DFT-r2SCAN gives the (110) surface of Lu2RhHg (space group P4/mmm) a work function of 3.7 eV.
r2SCAN+rVV10 predicts that CrZrTe₄ (space group P2/m) has an exfoliation energy normalised by in-plane area of 21.1 meV Å⁻² and an exfoliation energy E_exf (dispersion term omitted) of 5.28 meV Å⁻².
DFT-HSE06 predicts that tetragonal Ba₂CoSi₂O₇ has a magnetic moment of 0.0 μB/atom.
the study of a magnetic slab (r2SCAN) predicts that Heusler Co₂FeSn has a m_surf − m_bulk for the most magnetic element of -0.03 μB.
r2SCAN+rVV10 predicts that Cd(H2PO3)2·H2O (space group P-1) has a B0 of 37 GPa.
DFT-HSE06 gives Ba2LaAg5S6 (space group C2/m) a calculated energy band gap of 2.2 eV.
DFT-r2SCAN predicts that DyNiGa5 (space group P4/mmm) (remark: 4f levels left out) has a calculated energy band gap of 0.0 eV.
the study of adsorption in HSE06+D4 (starting from r2SCAN's structures) predicts that the (101̄0) face of hexagonal delafossite YCuO₂ has an energy of adsorption of hydrogen from D4-corrected HSE06 of 0.89 eV.
r2SCAN+rVV10 gives Na₂SrI₄ (space group Cmmm) a volumetric mass density of 3.97 g/cc, an energy above the convex hull of competing phases of 13 meV per atom and a cohesion energy of 3.09 eV per atom.
DFT-HSE06 predicts that BiScO₃ (bismuth scandium oxide) (space group R3c) has a calculated direct gap Eg^dir of 4.49 eV, a calculated electronic band gap Eg with SOC included of 4.07 eV, a volumetric mass density of 7.19 g/cc and an energy above the convex hull of competing phases of 37 meV per atom.
DFT-r2SCAN predicts that Mg₂HgZnS₄ (space group I4̄2m) has a B0 of 63 GPa.
DFT-r2SCAN gives HgPdP₂O₇ (space group C2/c) a volumetric mass density of 5.23 g/cc, an energy above the convex hull of competing phases of -5 meV per atom and a cohesion energy of 4.50 eV per atom.